Calculated properties

CO(ads) on freestanding ML-WS₂ (coverage 0.72 per nm², intact) was studied in r2SCAN+rVV10, where its deformation energy of the surface equals 0.00 eV, its deformation energy of the adsorbate equals 0.00 eV, its interaction energy of the deformed adsorbate and surface equals -0.10 eV, its nonlocal dispersion term of the adsorption energy equals -0.08 eV, its zero-point energy change on adsorption equals 0.01 eV and its highest harmonic wavenumber of the adsorbate equals 2186 cm-1.

Within harmonic transition-state theory on rev-vdW-DF2, the reaction Al(CH3CH(CH2)CH3)3F* + TiF3* → Al(CH3CH(CH2)CH3)2F* + Ti(CH3CH(CH2)CH3)F3* on Al-terminated Al3Ti(110) (remark: this method missed its lab check on barriers; the barrier may be too low, as DFT didn't follow the whole path) is found to have a log10 of the forward rate constant in s⁻¹ (200 °C, per site at unit coverages) of 7.8, a log10 of the forward rate constant in s⁻¹ (300 °C, per site at unit coverages) of 8.6, a log10 of the forward rate constant in s⁻¹ (400 °C, per site at unit coverages) of 9.2 and a log10 of the backward rate constant in s⁻¹ (300 °C, per site at unit coverages) of 2.3.

Within optB88-vdW//rev-vdW-DF2, C₂H₄ on (110)-oriented tetragonal MoSi₂ with a mixed Mo/Si terminating layer (remark: the same calculation in rev-vdW-DF2 missed its lab check) is found to have an adsorption energy (negative if bound) of -1.14 eV and a formation energy (against CH4(g) and H2(g)) of 1.17 eV.

Within ωB97X-D3(BJ), the gas-phase ligand exchange SiH2Cl2 + Al(N(CH3)2)3 → SiHCl2N(CH3)2 + AlH(N(CH3)2)2 is found to have a Si-H distance (reacting bond in the first reactant) of 1.47 Å, a Si-H Mayer bond order (reacting bond in the first reactant) of 0.94, a Hirshfeld charge on the Si in the first reactant of 0.35 e, a Al-N distance (reacting bond in the second reactant) of 1.78 Å, a Al-N Mayer bond order (reacting bond in the second reactant) of 1.11 and a Hirshfeld charge on the Al in the second reactant of 0.58 e.